Computed values

* aqueous cleavage of the Si-H bond of Si(OSiH3)3-H (a cluster model of silicon's native oxide) by F⁻ with NH4⁺, 3 more waters included explicitly, 1 mol dm⁻³ etchant with its components already associated, proceeds associatively: ωB97M-V/SMD//B3LYP-D4 (remark: this method missed its lab check) G(reactant complex) − G(separated reactants) at 25 °C 24.3 kJ mol⁻¹, free energy of the Si–F bond-forming transition state TS1 relative to the isolated reactants at 25 °C 34.0 kJ mol⁻¹, free energy of the adduct intermediate relative to the isolated reactants at 25 °C 28.1 kJ mol⁻¹, ΔG(TS2) vs. separated reactants (Si-H breaks, 2 H transfers, 25 °C) 77.5 kJ mol⁻¹, product-complex free energy at 25 °C, referenced to the free reactants -60.5 kJ mol⁻¹